Task: estimate the optB88-vdW//rev-vdW-DF2 result for the reaction Mo(PhEt)2* → Mo(PhEt)* + PhEt* on Mo(110) precovered with 4.6 H per nm² (1.75 nm² cell, PhEt: ethylbenzene) (remark: the same calculation in rev-vdW-DF2 missed its lab check on clean surfaces' barriers; the path may rise further; any barrier to entering the layer is left out; only an estimate, as no saddle converged).
Answer: saddle-point energy with respect to the gaseous reactant -0.74 eV

Q: What does r²SCAN+rVV10 on rescaled rev-vdW-DF2 geometries give for S in place of one Si atom 1.5 Å below the Si-terminated CoSi2(111) surface (remark: the same calculation in rev-vdW-DF2 missed its lab check on pure metals; the thin clean slab is slightly more stable with its upper planes slid)?
A: The E_sub (S from H2S(g) − H2(g), Si to Si(s)) is 0.89 eV and the ΔE_seg (this site minus the equivalent site at 6.1 Å depth) is -0.07 eV.

Task: estimate the r²SCAN-D4//PBE0-D3(BJ) result for the gas-phase reaction ZnMe(nPr) → ZnHMe + propene (remark: not checked against measurements).
Answer: ΔH^‡(298 K), single step 165.6 kJ/mol

Q: What does harmonic transition-state theory on RPBE//rev-vdW-DF2 give for CH3CHC_ad → CH2CHC_ad + H_ad on PtSi (011) (Si-terminated, axes b < a < c)?
A: The log10 of the reverse reaction rate per site in s⁻¹ at unit coverages and 300 °C is 1.1.

Q: What does r²SCAN give for a Zn atom (neighbours O at 1.93, 1.96, 2.00 and 2.02 Å; nearest metal Zn at 2.92 Å; 3.73 Å from the defect) at interstitial H (charge +1; as a hydroxyl; nearest metals Zn at 2.2 Å, Zn at 2.4 Å, Zn at 2.5 Å, Ga at 2.5 Å and In at 2.7 Å) in In-Ga-Zn oxide (amorphous, 1:1:2 metal atomic ratio) (remark: such values missed their lab check; a learned potential made the glass)?
A: The zinc-67 quadrupolar coupling C_Q is -19.3 MHz and the electric-field-gradient (EFG) asymmetry η is 0.87.

Task: estimate the detailed balance with unit sticking on r²SCAN+rVV10//rev-vdW-DF2 result for Al(CH3)2F adspecies on the Al termination of RuAl(100) (remark: the same calculation in rev-vdW-DF2 missed its lab check on binding energies).
Answer: log10 of the rate constant for desorption in s⁻¹ at 200 °C -3.9, log10 of the rate constant for desorption in s⁻¹ at 300 °C 0.0 and log10 of the rate constant for desorption in s⁻¹ at 400 °C 2.7

Q: What does rev-vdW-DF2//r²SCAN+rVV10 give for adsorbed WF6 on fluorinated bixbyite-phase In2O3(111) with a bridging F density of 3.4 nm⁻² (molecular adsorbate, areal density 0.56 nm⁻²) (remark: not checked against measurements; at best metastable, as a reacted form is lower in r2SCAN+rVV10; a bond of the surface opens)?
A: The ΔE_ads (negative means binding) is -0.87 eV.

Q: What does ωB97M(2)//PBE0-D3(BJ) give for the gas-phase reaction CH3CN → CH2CN + H?
A: The heat of reaction, ΔH, at 298 K is 406.0 kJ/mol.

Task: estimate the ωB97X-D3(BJ) result for gaseous Ni(CO)4 (name: tetracarbonylnickel).
Answer: Ni–C distance (center to ligand) 1.836 Å, minimum C-Ni-C angle 109 ° and largest C–Ni–C bond angle 110 °

Task: estimate the HSE result for niobium substituting for molybdenum next to one hydrogen adatom in free-standing monolayer 2H-MoTe2 (remark: the same atoms are lower as another defect; such values missed their lab check).
Answer: (0/+1) charge transition level above the VBM -0.14 eV, (0/+1) charge transition level below the CBM 1.71 eV and ε(+1/0) vs. vacuum -5.35 eV

Q: What does rev-vdW-DF2 give for zeta-Fe2N-type V2C?
A: The highest phonon wavenumber, LO-TO splitting not included is 737 1/cm, the ZPE is 0.073 eV per atom and the vibrational entropy S_vib(298 K), per mol f.u. is 50.4 J/(mol K).

Task: estimate the PBEsol on r²SCAN+rVV10 geometries result for a free-standing (111) film of 10 cation layers cut from polar orthorhombic (Pca21) ZrO2 (polar axis c, with 4 H2O taken up on each face and 1 × (H⁺ taken off on the positive face and H⁺ added on the negative face) per 46 Å² cell) (remark: not checked against measurements).
Answer: surface formation energy (mean of both faces, relative to the crystal and free H2O at 0 K) -0.40 J/m^2, relative energy (references: bulk monoclinic P21/c and free H2O, 0 K) -4.8 meV per cation, bulk energy difference ΔE, parent phase minus monoclinic (P21/c) phase 52.3 meV per cation and reaction energy per cell of the bare film taking up H2O (negative when exothermic) -10.492 eV

Q: What does RPBE//r²SCAN+rVV10 give for the etch step (*O)3SiH + HCl(g) → (*O)3SiCl + H2(g) (HCl replacing H) on α-cristobalite SiO2(101) with 4.9 single silanols per nm² (1.63 nm² cell) (remark: not checked against measurements)?
A: The adsorption energy of the pre-reaction complex (negative if exothermic) is -0.17 eV, the reaction energy ΔE_r (free reactants → free products) is -0.68 eV, the ΔE_rxn from isolated reactants to adsorbed products (before desorption) is -0.65 eV and the desorption energy E_des of the volatile product is -0.03 eV.

Q: What does RPBE//r²SCAN+rVV10 give for the reaction triazole → C2H3N3* (with its ring open; triazole = 1,2,4-triazole) on bare W(110) surface (supercell area of 1.13 nm²) (remark: r2SCAN+rVV10 missed its lab check on barriers)?
A: The energy barrier with respect to the adsorbed state is 0.36 eV and the apparent activation energy relative to the separated reactants is -0.47 eV.

Task: estimate the r²SCAN+rVV10 result for HCl adsorbed on a free monolayer of WSe2 (coverage 0.66 per nm², intact).
Answer: min. d(H···Se), H-bond with the adsorbed molecule's Cl-H as the donor 2.56 Å and largest Cl-H bond length change upon adsorption 0.011 Å

Q: What does r²SCAN give for the bcc Mo(110) / Lu-terminated CrB-type LuSi(010) junction (lower crystal first, 9:4 ratio of surface cells, max. strain 1.5%, 19° between close-packed directions of adjacent crystals) (remark: an idealized interface)?
A: The σ_Bader(Mo, bottom) is -1.1 e/nm² and the net Bader charge per area of the upper LuSi is 1.1 e/nm².